Calculated properties

Formula  Space group  Method  Result
Zr2FeGe2  P4/mbm  r2SCAN  absorptive part of the interband relative permittivity at 0.5 eV 58; absorptive part of the interband relative permittivity at 0.75 eV 41; absorptive part of the interband relative permittivity at 1 eV 28; absorptive part of the interband relative permittivity at 1.25 eV 26; absorptive part of the interband relative permittivity at 1.5 eV 22; absorptive part of the interband relative permittivity at 2 eV 16
Y6As3P2S  C2/m  r2SCAN  absorptive part of the interband relative permittivity at 3 eV 8.3; absorptive part of the interband relative permittivity at 5 eV 8.7